Task: estimate the r2SCAN meta-GGA result for Y2Ga3Ge2 in C2/m.
Answer: dNN(Ge–Ge) 2.47 Å, distance between the nearest gallium and germanium atoms 2.67 Å and distance between the nearest yttrium and germanium atoms 2.90 Å